Formula, Symmetry, System, Method, Remark, Result
(11-20) hexagonal SrGaSi surface, P-6m2, thickness t = 4.2 Å, GGA-PBEsol, doubtful, density of states within about 0.2 eV of the Fermi energy 0.911 states/eV per atom
MnIr5, -, "(010)-oriented film, ~11 Å thick, outermost Ir replaced by Co", r²SCAN, doubtful, vacuum work function 4.22 eV
(010) orthorhombic CaRh2B2 surface, Fddd, thickness t = 9.2 Å, r²SCAN, -, ⟨dNN⟩ 2.182 Å; slab thickness between the outermost nuclei 7.737 Å; shortest interatomic distance 1.944 Å
tetragonal BaPtAl6, P4/mmm, "neutral interstitial Pt (Pt(i)), 32 atoms per supercell", DFT-LDA, -, density of states within about 0.4 eV of the Fermi energy 0.304 states/eV per atom
tetragonal SrLaRh5As2, P4/mmm, "Ce atom occupying a La lattice site (Ce(La)), 1 of 4 replaced", GGA-PBEsol, -, density of states within about 0.4 eV of the Fermi energy 0.498 states/eV per atom
rhombohedral CsRbScAgF6, R3, -, HSE, -, calculated Eg 5.46 eV
Cs2RhF4Cl2, I4/mmm, "(100) surface, 3.5 Å film", GGA-PBEsol, -, valence band maximum below the vacuum level 5.94 eV
monoclinic Sr4Mg4Ga3Sn, Pm, -, PET-OMat-S (machine-learned potential), -, arithmetic mean of the Voigt and Reuss shear moduli 17.68 GPa; isotropic Young's modulus in the Voigt–Reuss–Hill (VRH) scheme 44.75 GPa; ω_max(Γ) of the simulation cell 217.5 cm⁻¹; mixing energy relative to SrMgSn and SrMgGa in the Pnma structure 4.914 meV per atom; Poisson's ratio (Hill) 0.266; longitudinal wave speed cL in a polycrystal 3.833 km/s
tetragonal Zr4CoPt, I422, -, GGA-PBEsol, without LO-TO splitting, highest Γ-point phonon frequency 201 cm⁻¹
trigonal Y9Al3N2, P-3m1, "neutral Al-on-N antisite defect (Al(N)), 28-atom supercell, referenced to the pure elements", r2SCAN+SOC, doubtful: it includes the strain energy of another functional's geometry, formation enthalpy 7.59 eV
In4HgTe3, P2/c, -, HSE, -, density of states within about 0.4 eV of the Fermi energy 0.323 states/eV per atom
Sr2PtZn7, C222, "Au substituting for Zn (site 4 of 5), 1 in 21", r²SCAN, doubtful, energy of substitution -0.88 eV
(11-20) trigonal ordered GaP0.5Sb0.5 surface, P3m1, thickness t = 8.1 Å, r2SCAN+rVV10, -, γ_surf 0.57 J m-2
orthorhombic Sc3CoAl5, Amm2, -, r²SCAN, -, density of states within about 0.4 eV of the Fermi energy 0.490 states/eV per atom
rhombohedral PbBrI, R-3m, "neutral interstitial Cu atom (Cu(i)), 24-atom supercell, referenced to the pure elements", MACE-MPA-0+D3(BJ) (machine-learned potential), doubtful, formation enthalpy 1.07 eV
monoclinic Zr2Ta3Ge4, P2_1/c, -, HSE12s, -, density of states within about 0.4 eV of the Fermi energy 0.304 states/eV per atom